First-principles data

At the DD-RSH-CAM level, Ti substituting for Mg (TiMg) in ordered Mg0.5Zn0.5Se (P-4m2) (alloy with ordered site occupancies) shows a nearest-neighbour Ti–Se distance, charge state +2 of 2.39 Å, a magnitude of the Ti displacement from its lattice site for defect charge +2 of 0.01 Å, a nearest-neighbour Ti–Se distance, charge state +1 of 2.49 Å, a magnitude of the Ti displacement from its lattice site for defect charge +1 of 0.01 Å, a nearest-neighbour Ti–Se distance, charge state 0 of 2.59 Å and a magnitude of the Ti displacement from its lattice site for defect charge 0 of 0.00 Å.